Simulation summary

isolated neutral Zn–Kr atom pair, lowest-lying state found, central collision (b = 0), energy in the centre-of-mass frame
functional: scalar-relativistic Hartree-Fock
remark: not checked against measurements
turning-point distance for a collision energy of 1000 eV: 0.596 angstrom
turning-point distance for a collision energy of 3000 eV: 0.4141 angstrom

otherwise bare (10-10) surface of β-Si3N4 with 4.5 Cl adatoms per nm², reaction 1/2 Cl2(g) → Cl(surface), A = 1.32 nm² per surface cell
functional: HSE06//r2SCAN+rVV10
remark: not checked against measurements; a rebuilt layer, which a real surface needn't reach
mean energy of reaction for building up this coverage from zero: -2.51 eV
coverage-averaged reaction energy, 3.0 nm⁻² → this coverage: -1.39 eV

Si–Si hydrolysis of Si(SiH3)F2-SiH3 (silicon cluster model, aqueous, HF-assisted), plus 3 explicit H2O, etchant conc. 1 M, proceeding associatively
functional: DLPNO-CCSD(T)/CBS//B3LYP-D4 plus ωB97M-V/SMD solvation
remark: this method missed its lab check; the change with temperature is unreliable
log10 of the Eyring rate constant per bond (s⁻¹) at 80 °C and 1 M etchant: -5.2

isolated neutral Co–Ni atom pair, lowest state found, referenced to the free atoms
functional: scalar-relativistic CCSD(T)
remark: not checked against measurements
pair interaction energy at an interatomic distance of 1.5 Å: 4.304 eV
pair interaction energy at an interatomic distance of 1.8 Å: -0.294 eV
pair interaction energy at an interatomic distance of 2 Å: -1.059 eV

Mo(NtBu)2(NMe2)2 adsorbed on α-cristobalite SiO2(101) with 4.9 single silanols per nm², molecular adsorption, coverage 0.61 nm⁻²
functional: r2SCAN+rVV10
remark: this method missed its lab check
adsorption energy (negative if bound): -1.23 eV

interface-adjacent H interstitial in the Al2O3/GaN(0001) heterostructure, 5.1 Å into GaN from interface 2, N face (000-1) of GaN against Al2O3, bonded to 1 N at charge +1 and to 3 Ga at charge -1
functional: HISS
remark: one site in one model; the same calculation in HSE06 missed its lab check
U_eff (q = 0): -1.97 eV

amorphous In-Ga-Zn-O (In:Ga:Zn = 2:1:2), O atom (bonded to 1 In, 1 Ga and 2 Zn; 2.56 Å from the defect) at an O vacancy (charge +2; the missing O was bonded to 2 In, 1 Ga and 1 Zn; nearest metals Ga at 2.1 Å, Zn at 2.4 Å, In at 2.4 Å, In at 2.6 Å and Ga at 3.2 Å)
functional: HSE06 on r2SCAN geometries
remark: such values missed their lab check; a learned potential made the glass
¹⁷O quadrupolar coupling constant C_Q: 1.50 MHz

product-side complex on the gas-phase pathway from MoCl5 + SiH(OSiH3)3 to MoHCl4 + SiCl(OSiH3)3, doublet; second reactant: a molecular model of a hydride; surface modeled: silica
functional: ωB97X-D3(BJ)
distance between the Si and Cl atoms that become bonded in the reaction: 2.03 angstrom
Mayer bond order of the new Si–Cl bond made by the reaction: 1.20

gas-phase reaction NbO⁻ → Nb⁻ + O
functional: ωB97M-V//ωB97X-D3(BJ)
remark: not checked against measurements; an atom's spin-orbit lowering may be too small
D(0 K): 7.83 eV

bare rutile SnO2(110), surface Sn atom (bonded to 5 O, and to Cl of the adsorbate; 1.3 Å below the adsorbate-free surface's top heavy atom; one of 2 alike) beside the adsorbed product of the step MoO2Cl2 → MoO2Cl* + Cl*, coverage 0.78 per nm²
functional: r2SCAN+rVV10
remark: the product may have lower forms
shortest Sn–O bond length: 2.07 angstrom
largest bond length d(Sn–O): 2.12 angstrom
d(Sn–Cl_ads): 2.35 angstrom

amorphous InGaZnO4 of low density (5.53 g/cm³), O atom (bonded to 3 In and 1 Ga; 3.65 Å from the defect) at an O vacancy (charge 0; the missing O was bonded to 3 In and 1 Ga; nearest metals In at 1.5 Å, Ga at 1.8 Å, In at 2.6 Å, In at 2.7 Å and Ga at 3.2 Å)
functional: r2SCAN
remark: not checked against measurements; a learned potential made the glass; includes a lasting rearrangement of the glass; with the core hole its sign may differ
initial-state contribution to the O 1s binding energy shift from the average over O atoms in the defect-free film: -0.08 eV
defect-induced initial-state shift in the O 1s binding energy of the same atom: 0.01 eV

amorphous In-Zn-O with In:Zn = 1:2, O atom (bonded to 3 In and 1 Zn; 2.80 Å from the defect) at an O vacancy holding two H (charge 0; as two H on metals; the missing O was bonded to 4 In; nearest metals In at 2.3 Å, In at 2.6 Å, In at 2.6 Å, In at 2.8 Å and Zn at 3.0 Å)
functional: r2SCAN
remark: not checked against measurements; a learned potential made the glass; with the core hole its sign may differ
initial-state contribution to the O 1s binding energy shift from the average over O atoms in the defect-free film: 0.14 eV
defect-induced initial-state shift in the O 1s binding energy of the same atom: 0.14 eV